Calculated properties

| Crystal | Symmetry | System | Theory | Density of states within about 0.4 eV of the Fermi energy [states/eV per atom] |
|---|---|---|---|---|
| Al<sub>3</sub>Cu<sub>2</sub>Ir<sub>2</sub>Ru<sub>3</sub> | P-1 | V<sub>Al</sub><sup>0</sup> defect (8-fold site), 30-atom simulation cell | PBEsol | 0.989 |